DFT results

PET-MAD-S 1.6 (machine-learned potential) predicts that tetragonal Rh<sub>6</sub>IrPt [No. 123] (1/1 SL) has an enthalpy of formation of -0.04 eV/atom.
DFT (r2SCAN) predicts that LuScNAs [P21/m] (2 + 2 superlattice) has an average distance from Sc to its 3 nearest neighbors of 2.402 Å and an average distance from Lu to its 3 nearest neighbors of 2.415 Å.
v2-sregTM predicts that CoCuF4 [P-421m] (2 + 2 superlattice) (remark: doubtful: the run may have ended in a false, metastable or unconverged electronic or spin state) has a near-Fermi-level density of states (DOS, window half-width ≈ 0.4 eV) of 0.874 states/eV per atom, a spin polarisation in the vicinity of the Fermi level of -49.74 % and a largest single-site spin moment (m<sub>max</sub>) of 2.834 μ_B.
DFT-PBEsol gives monoclinic RuBC [No. 11] (2/2 SL) a near-Fermi-level density of states (DOS, window half-width ≈ 0.4 eV) of 0.408 states/eV per atom.
WC gives Y2RuZnC [P4/mmm] a near-Fermi-level density of states (DOS, window half-width ≈ 0.4 eV) of 0.393 states/eV per atom.
DD-RSH-CAM predicts that triclinic AgFeCl<sub>3</sub>I [No. 1] has a largest single-site spin moment (m<sub>max</sub>) of 4.265 μ_B.
PET-OMat-S (machine-learned potential) gives hexagonal VC [No. 194] an enthalpy of formation of -0.27 eV/atom. As measured, VC (Fm-3m) has a formation enthalpy of -100.83 kJ/mol (298 K).
r²SCAN+SOC predicts that hexagonal AgAuIn<sub>4</sub> [No. 187] (1/1 SL) has a near-Fermi-level density of states (DOS, window half-width ≈ 0.4 eV) of 0.342 states/eV per atom.
DFT-PBEsol gives tetragonal ordered Zn<sub>0.5</sub>Cd<sub>0.5</sub>S<sub>0.25</sub>Se<sub>0.25</sub>Te<sub>0.5</sub> [No. 81] (2/2 SL) an enthalpy of formation of -0.50 eV/atom.
DFT-PBEsol gives tetragonal CoRu<sub>2</sub>Sb [No. 123] (remark: not the ground state) a near-Fermi-level density of states (DOS, window half-width ≈ 0.4 eV) of 1.402 states/eV per atom, a spin polarisation in the vicinity of the Fermi level of -33.76 % and a largest single-site spin moment (m<sub>max</sub>) of 1.238 μ_B.
DFT-PBEsol predicts that trigonal MgYCuP<sub>2</sub> [No. 156] has a G<sub>VRH</sub> of 50.31 GPa, a Young's modulus E in the Hill approximation of 125.4 GPa, an elastic stiffness coefficient c<sub>11</sub> of 176.6 GPa, an elastic stiffness coefficient c<sub>12</sub> of 51.95 GPa, an elastic stiffness coefficient c<sub>13</sub> of 52.34 GPa and an elastic stiffness coefficient c<sub>33</sub> of 100.9 GPa.
PET-OMat-S+D3(BJ) (machine-learned potential) predicts that orthorhombic TlAlPSb [No. 25] has a Debye temperature Θ<sub>D</sub> from the average sound velocity of 223.7 K.